First-principles data

Calculations on diffusion of the Al self-interstitial along the Σ7 (321)[-111] symmetric tilt grain boundary in CsCl-type RuAl with PBEsol (remark: not checked against measurements; the defect's lowest form includes an antisite, and might come apart) yield an E_seg relative to the same defect in bulk RuAl (negative = bound) of -4.23 eV.